* pyrochlore Lu2Ge2O7 (Fd-3m): DFT (PBEsol) incompressibility 214 GPa
* BaCl2 (Fm-3m), cell parameters taken from SrCl2: DFT (PBE) incompressibility 54 GPa [measured: unstrained BaCl2 (Pnma): bulk modulus = 47.2 GPa]
* Fe3Mn (Pm-3m): MACE-MPA-0 (machine-learned potential) incompressibility 103 GPa
* SrCaO2 (Pnma): rigid-ion Morse (force field) incompressibility 81 GPa
* InFeO3 (R-3): SevenNet-0 (machine-learned potential) incompressibility 168 GPa
* WMoV2O8 (Cmmm): PET-OMat-S (machine-learned potential) (remark: doubtful: it relaxed to a cell whose proportions differ from the given one's by over 8%) incompressibility 196 GPa
* LiRhAl2 (Fm-3m): r2SCAN meta-GGA incompressibility 130 GPa
* cubic CsCdCl3: RPBE incompressibility 24 GPa
* Sc4AlN5 (R-3m): PET-MAD-S 1.6 (machine-learned potential) incompressibility 210 GPa
* La2Al3In (Pmm2): PET-OMat-S (machine-learned potential) incompressibility 53 GPa
* Al5C3P (P63mc): PET-MAD-S 1.6 (machine-learned potential) incompressibility 130 GPa
* Ca2TiSnO6 (P4/mmm): MACE-MPA-0 (machine-learned potential) incompressibility 169 GPa
* HfZr2SiO8 (R-3m): MACE-MPA-0 (machine-learned potential) incompressibility 233 GPa
* Sc3SnC (Pm-3m): PET-MAD-S 1.6 (machine-learned potential) incompressibility 95 GPa
* BaCaNb2O6 (Fm-3m), cell parameters taken from BaSrNb2O6: r2SCAN meta-GGA incompressibility 178 GPa
* Sn2Si3Ge5 (R3m): PET-OMAD-S (machine-learned potential) incompressibility 62 GPa
* YInO3 (R3c): MACE-MPA-0 (machine-learned potential) incompressibility 145 GPa
* Hf3VN4 (Pm-3m), on the lattice of Hf3TiN4: r2SCAN meta-GGA (remark: doubtful) incompressibility 280 GPa
* 1T-WS2 (P-3m1): DFT-LDA incompressibility 68 GPa [measured: WS2 (P63/mmc): bulk modulus = 61 GPa]
* Ga5AlP4As2 (P3m1): PET-OMat-S (machine-learned potential) incompressibility 63 GPa
* Co5Al2Cu (P3m1): PET-OMat-S (machine-learned potential) incompressibility 154 GPa
* CsKAgGaCl6 (P42/mmc): PET-OMat-S (machine-learned potential) incompressibility 22 GPa
* LaPb3 (Pm-3m), cell parameters taken from LaSn3: rev-vdW-DF2 incompressibility 66 GPa
* CdSnSb2 (R3m): DFT (PBE) incompressibility 35 GPa